Calculated properties

Calculations on a Ru-for-Fe substitution (Ru<sub>Fe</sub>) (next to 4 B, 5 Co, 3 Fe and 3 Ni) in monoclinic NiCo<sub>4</sub>Fe<sub>3</sub>B<sub>4</sub> (Cm) (1 in 9) with r²SCAN yield a lattice constant a of 7.128 Å, a lattice constant b of 4.172 Å, a lattice constant c of 7.193 Å, a mean distance from the doped site to its 15 nearest neighbours of 2.506 Å and a change in volume per atom of 1.340 %. With GGA-PBEsol, we obtain for UFe2CSi (Cmcm) a lattice constant a of 3.667 Å, a lattice constant b of 10.59 Å and a lattice constant c of 6.433 Å.